DFT results

Task: estimate the r2SCAN+U result for LiInUCl6 [P-31c].
Answer: fully spin-polarised energy range at the top of the valence band 0.33 eV and opposite-spin conduction band edge above the CBM 0.93 eV

Q: What does r²SCAN give for monoclinic Ac₂CdRuO₆ [P2₁/c]?
A: The fully spin-polarised energy range at the top of the valence band is 0.59 eV and the opposite-spin conduction band edge above the CBM is 1.07 eV.

Task: estimate the r2SCAN+U result for monoclinic Ag₂CuP₄O₁₂ [C2/c].
Answer: fully spin-polarised energy range at the top of the valence band 0.00 eV and opposite-spin conduction band edge above the CBM 1.67 eV

Task: estimate the r2SCAN+U result for trigonal CsCaUBr₆ [P3̄1c].
Answer: fully spin-polarised energy range at the top of the valence band 2.59 eV and opposite-spin conduction band edge above the CBM 0.51 eV

Q: What does r2SCAN+U give for tetragonal ZnPaMo₂O₈ [I4̄]?
A: The fully spin-polarised energy range at the top of the valence band is 1.70 eV and the opposite-spin conduction band edge above the CBM is 0.63 eV.

Q: What does r2SCAN+U give for RbFe3(SeO4)2(OH)6 [R-3m]?
A: The fully spin-polarised energy range at the top of the valence band is 0.51 eV and the opposite-spin conduction band edge above the CBM is 0.14 eV.

Q: What does r2SCAN+U give for trigonal KLiPuCl₆ [P3̄1c]?
A: The fully spin-polarised energy range at the top of the valence band is 0.49 eV and the opposite-spin conduction band edge above the CBM is 1.07 eV.

Task: estimate the r2SCAN+U result for cubic Fr₂LiCeI₆ [Fm3̄m].
Answer: fully spin-polarised energy range at the top of the valence band 0.43 eV and opposite-spin conduction band edge above the CBM 0.91 eV

Task: estimate the r2SCAN+U+rVV10 result for MgFeBr4 [C2/m].
Answer: fully spin-polarised energy range at the top of the valence band 0.04 eV and opposite-spin conduction band edge above the CBM 1.77 eV

Q: What does r2SCAN+U give for trigonal Cs₂Cr(NO₃)₅ [P3₂21]?
A: The fully spin-polarised energy range at the top of the valence band is 0.02 eV and the opposite-spin conduction band edge above the CBM is 0.14 eV.

Task: estimate the r2SCAN+U+rVV10 result for RbMnVCl6 [C2].
Answer: fully spin-polarised energy range at the top of the valence band 1.22 eV and opposite-spin conduction band edge above the CBM 1.24 eV

Q: What does r2SCAN+U+rVV10 give for CrP5O15 [P21/m]?
A: The fully spin-polarised energy range at the top of the valence band is 0.00 eV and the opposite-spin conduction band edge above the CBM is 0.00 eV.

Q: What does r2SCAN+U give for tetragonal Tl₃UF₈ [I4/mmm]?
A: The fully spin-polarised energy range at the top of the valence band is 0.92 eV and the opposite-spin conduction band edge above the CBM is 0.74 eV.

Task: estimate the r²SCAN result for monoclinic Sm₂EuBeO₅ [P2₁/c].
Answer: fully spin-polarised energy range at the top of the valence band 3.66 eV and opposite-spin conduction band edge above the CBM 0.26 eV

Task: estimate the r2SCAN+U result for KSrMoF6 [P-31c].
Answer: fully spin-polarised energy range at the top of the valence band 3.08 eV and opposite-spin conduction band edge above the CBM 0.16 eV

Task: estimate the r2SCAN+U+rVV10 result for monoclinic Ag₅NiCl₁₂ [C2/m].
Answer: fully spin-polarised energy range at the top of the valence band 0.07 eV and opposite-spin conduction band edge above the CBM 0.08 eV

Task: estimate the r2SCAN+U result for double perovskite Sm₂NiMnO₆.
Answer: fully spin-polarised energy range at the top of the valence band 0.45 eV and opposite-spin conduction band edge above the CBM 0.90 eV

Q: What does r2SCAN+U give for triclinic CoCrV₄O₁₂ [P1]?
A: The fully spin-polarised energy range at the top of the valence band is 2.07 eV and the opposite-spin conduction band edge above the CBM is 0.13 eV.

Q: What does r2SCAN+rVV10 give for K3GdP2 [Ibam]?
A: The fully spin-polarised energy range at the top of the valence band is 0.18 eV and the opposite-spin conduction band edge above the CBM is 0.02 eV.

Task: estimate the r²SCAN result for Rb6AgF12 [R-3].
Answer: fully spin-polarised energy range at the top of the valence band 0.92 eV and opposite-spin conduction band edge above the CBM 1.04 eV

Task: estimate the r²SCAN result for trigonal NaLiTcF₆ [P3̄1c].
Answer: fully spin-polarised energy range at the top of the valence band 2.76 eV and opposite-spin conduction band edge above the CBM 1.39 eV

Task: estimate the r²SCAN result for monoclinic Cs₃Rb₂OsO₆ [C2/m].
Answer: fully spin-polarised energy range at the top of the valence band 1.48 eV and opposite-spin conduction band edge above the CBM 0.19 eV

Task: estimate the r²SCAN result for Rb3GdSb2O6 [P-3m1].
Answer: fully spin-polarised energy range at the top of the valence band 0.19 eV and opposite-spin conduction band edge above the CBM 0.03 eV

Q: What does r2SCAN+U give for SnV2(P2O7)2 [P1]?
A: The fully spin-polarised energy range at the top of the valence band is 1.45 eV and the opposite-spin conduction band edge above the CBM is 0.96 eV.

Q: What does r2SCAN+rVV10 give for tetragonal Fr₃CuCl₅ [I4/mcm]?
A: The fully spin-polarised energy range at the top of the valence band is 0.18 eV and the opposite-spin conduction band edge above the CBM is 4.07 eV.

Q: What does r2SCAN+U give for BiMn3(BO3)4 [C2]?
A: The fully spin-polarised energy range at the top of the valence band is 0.07 eV and the opposite-spin conduction band edge above the CBM is 0.01 eV.

Q: What does r2SCAN+U+rVV10 give for trigonal PbInVCl₆ [P312]?
A: The fully spin-polarised energy range at the top of the valence band is 0.20 eV and the opposite-spin conduction band edge above the CBM is 1.28 eV.

Task: estimate the r2SCAN+U result for monoclinic K₅PuO₅ [C2/c].
Answer: fully spin-polarised energy range at the top of the valence band 0.92 eV and opposite-spin conduction band edge above the CBM 0.38 eV

Task: estimate the r2SCAN+U result for triclinic K₂Mn₃O₇ [P1̄].
Answer: fully spin-polarised energy range at the top of the valence band 0.53 eV and opposite-spin conduction band edge above the CBM 0.49 eV

Q: What does r²SCAN give for LaEuZr2O7 [Imma]?
A: The fully spin-polarised energy range at the top of the valence band is 0.37 eV and the opposite-spin conduction band edge above the CBM is 3.32 eV.

Task: estimate the r2SCAN+U result for NaLi2UCl6 [R3].
Answer: fully spin-polarised energy range at the top of the valence band 3.12 eV and opposite-spin conduction band edge above the CBM 0.59 eV

Q: What does r2SCAN+U give for monoclinic CsFePuCl₆ [C2]?
A: The fully spin-polarised energy range at the top of the valence band is 1.28 eV and the opposite-spin conduction band edge above the CBM is 1.71 eV.